DFT results

Within PET-OMat-S (machine-learned potential), AgCo₂Ta₂ (P4/mbm, #127) is found to have a ΔH_f of -0.07 eV per atom.
Ag₄Ni (Immm, #71) was studied in DFT (PBEsol), where its ΔH_f equals 0.14 eV per atom.